Simulation summary

According to r2SCAN+rVV10, a C atom (in C4H13HfN2O; bonded to 3 H and N; C-N 1.47 Å; one of 3 alike) of the adsorbed product of the step O-Hf(C5H5)(NMe2)2* + H2O → O-Hf(NMe2)2(OH)* + CpH (earlier: HfCp(NMe2)3 binds at O-H and loses NMe2 as HNMe2) on hydroxylated α-cristobalite SiO₂(101) (single silanols, 4.9 OH/nm²) (coverage 0.61 per nm²) (remark: the product may have lower forms) has a smallest bond length d(C–H) of 1.09 Å, a longest C–H bond length of 1.10 Å and a vertical position with respect to the top non-H surface atom prior to adsorption of 2.9 Å.